Simulation summary

MgS2 [P-421m] was studied in HSEsol, where its calculated minimum direct band gap equals 2.83 eV, its ρ_calc equals 2.53 g/cm³ and its formation energy with respect to competing phases equals 200 meV atom⁻¹.
Within r²SCAN, Ti4MnGa3 [I4/mcm] is found to have a calculated E_gap of 0.00 eV.